First-principles data

An isolated sheet of tin bismuth indium selenide SnBiInSe4 was studied in GGA-PBE (remark: doubtful), where its E_vac − E_CBM equals 5.03 eV.